Computed values

MgIr2Sn2 (10-10) [P-3m1], 11.6 Å film; PBEsol; near-Fermi-level density of states (DOS, window half-width ≈ 0.2 eV) 0.483 states/eV per atom
Cu2Al, (10-10)-oriented slab, about 11 Å thick ({211} on the underlying cubic axes); r2SCAN; near-Fermi-level density of states (DOS, window half-width ≈ 0.2 eV) 0.317 states/eV per atom
Mg3RhPt2In3 (10-10) [P-62m], 6.7 Å film; r2SCAN; near-Fermi-level density of states (DOS, window half-width ≈ 0.2 eV) 0.485 states/eV per atom
TiNbV (110) [P4/nmm], 4.5 Å film; HSE06; near-Fermi-level density of states (DOS, window half-width ≈ 0.2 eV) 1.179 states/eV per atom
YZn2Ge2 [Cmcm], (110) surface, 7.8 Å film; r2SCAN; near-Fermi-level density of states (DOS, window half-width ≈ 0.2 eV) 0.397 states/eV per atom
Zr2Ag4Zn3 (001) [Fmmm], 13.4 Å film; PBEsol; near-Fermi-level density of states (DOS, window half-width ≈ 0.2 eV) 0.600 states/eV per atom
AlB2 [P6/mmm]; WC; near-Fermi-level density of states (DOS, window half-width ≈ 0.2 eV) 0.124 states/eV per atom
TaRhGe (010) [Pnma], 5.7 Å film; PBEsol; near-Fermi-level density of states (DOS, window half-width ≈ 0.2 eV) 0.814 states/eV per atom
Pd5Sn, (110)-oriented slab, about 9 Å thick ({111} on the underlying cubic axes), with Pt for the outermost Pd; r2SCAN; near-Fermi-level density of states (DOS, window half-width ≈ 0.2 eV) 0.804 states/eV per atom
BaSr3Zn2 [P4mm]; BEEF-vdW; near-Fermi-level density of states (DOS, window half-width ≈ 0.2 eV) 0.872 states/eV per atom
HfNbMn2 [P4/mmm], (110) surface, 8.7 Å film; MVS; near-Fermi-level density of states (DOS, window half-width ≈ 0.2 eV) 0.743 states/eV per atom; spin polarisation of the electronic states near the Fermi level -27.57 %; largest single-site spin moment (m_max) 3.001 Bohr magnetons
CuSnSb2 [I-42d]; PBEsol; near-Fermi-level density of states (DOS, window half-width ≈ 0.2 eV) 0.509 states/eV per atom; Hill-averaged shear modulus GH 7.68 GPa; E_Hill 22.01 GPa; second-order elastic constant C11 59.34 GPa; second-order elastic constant C12 55.25 GPa; second-order elastic constant C13 50.31 GPa
RhNi3Al4 (110) [P4/mmm], 4.1 Å film; r2SCAN (remark: doubtful); near-Fermi-level density of states (DOS, window half-width ≈ 0.2 eV) 0.676 states/eV per atom
PdGeBi [C2/m]; r2SCAN+rVV10; near-Fermi-level density of states (DOS, window half-width ≈ 0.2 eV) 0.340 states/eV per atom
Sr2NiCuP2 (11-20) [P-6m2], 5.9 Å film; AM05; near-Fermi-level density of states (DOS, window half-width ≈ 0.2 eV) 0.680 states/eV per atom
Mg6RhAg [I4/mmm]; rev-vdW-DF2; near-Fermi-level density of states (DOS, window half-width ≈ 0.2 eV) 0.321 states/eV per atom